Simulation summary

Formula & Space group & System & Functional & Remark & Result \\
\hline
TiTaO4 & Cmmm & - & PBE & doubtful: it includes the strain energy of another functional's geometry & formation energy -2.82 eV per atom \\
Hf2ZrSnS8 & P2/m & +3.6% (001) biaxial strain, out-of-plane dimension fixed & MACE-MPA-0+D3(BJ) (machine-learned potential) & - & energy relative to the unstrained cell 29.43 meV/atom; mean in-plane stress, positive in tension 5.382 GPa \\